Calculations on Ti3Os (Immm, no. 71) with r²SCAN+rVV10 yield a density of electronic states g(E) within roughly 0.2 eV on either side of the Fermi level of 0.995 states/eV per atom and a Fermi velocity averaged over the Fermi surface of 2.770 10⁵ m/s. Calculations on D022 Ni3Al with HISS (remark: doubtful: it relaxed to a cell whose proportions differ from the given one's by over 8%) yield a density of electronic states g(E) within roughly 0.2 eV on either side of the Fermi level of 0.368 states/eV per atom and a Fermi velocity averaged over the Fermi surface of 5.609 10⁵ m/s. Calculations on AuSnSb2 (Cmmm, no. 65) with mBEEF yield a density of electronic states g(E) within roughly 0.2 eV on either side of the Fermi level of 0.445 states/eV per atom and a Fermi velocity averaged over the Fermi surface of 9.740 10⁵ m/s. Calculations on BaFe2PAs (I4mm) (-0.75% uniaxial strain along [100]) with HSE06 yield a density of electronic states g(E) within roughly 0.2 eV on either side of the Fermi level of 0.309 states/eV per atom. Calculations on CaLaIr (P3m1) (on the lattice of SrLaIr) with r2SCAN yield a density of electronic states g(E) within roughly 0.2 eV on either side of the Fermi level of 0.532 states/eV per atom, a Fermi velocity averaged over the Fermi surface of 3.323 10⁵ m/s, a ħω_p (directional average) of 2.321 eV, a Drude plasma frequency for light polarized in the basal plane of 2.230 eV, a Drude plasma frequency for light polarized along c of 2.494 eV and a ρ0λ averaged over transport directions of 36.71 10⁻¹⁶ Ω m². With AM05, we obtain for NiB (Cmcm, no. 63) (-4.5% uniaxial strain along [010], other dimensions held) a density of electronic states g(E) within roughly 0.2 eV on either side of the Fermi level of 0.275 states/eV per atom, a Fermi velocity averaged over the Fermi surface of 4.593 10⁵ m/s, an energy difference ΔE with respect to the unstrained lattice of 29.50 meV/atom and a tension-positive uniaxial stress of -28.61 GPa. With r²SCAN+D3(BJ)-ATM, we obtain for VGe2 (I4/mmm) (+5.4% shear strain between [001] and [110]) a density of electronic states g(E) within roughly 0.2 eV on either side of the Fermi level of 0.409 states/eV per atom, a Fermi velocity averaged over the Fermi surface of 5.088 10⁵ m/s, an energy difference ΔE with respect to the unstrained lattice of 20.77 meV/atom and a stress in shear of 8.572 GPa. With HSE06, we obtain for BaGa3Al (I4mm) a density of electronic states g(E) within roughly 0.2 eV on either side of the Fermi level of 0.228 states/eV per atom. With HSE06, we obtain for MgRh5 (R32) (at 6 GPa) a density of electronic states g(E) within roughly 0.2 eV on either side of the Fermi level of 0.894 states/eV per atom. With HSEsol, we obtain for IrNi2MgB (P4/mmm, no. 123) a density of electronic states g(E) within roughly 0.2 eV on either side of the Fermi level of 0.107 states/eV per atom. With WC, we obtain for YAuZnIn (F-43m, no. 216) (on the lattice of ScAuZnIn) a density of electronic states g(E) within roughly 0.2 eV on either side of the Fermi level of 0.282 states/eV per atom and a Fermi velocity averaged over the Fermi surface of 9.648 10⁵ m/s. Calculations on Sr2RuAlO6 (Fm-3m) (+1.5% biaxial strain in the (001) plane, other dimensions held) with LDA (remark: not the ground state) yield a density of electronic states g(E) within roughly 0.2 eV on either side of the Fermi level of 0.478 states/eV per atom, an electron spin polarization in an energy window around EF of -0.82 % and a largest atomic spin magnetic moment of 1.149 Bohr magnetons.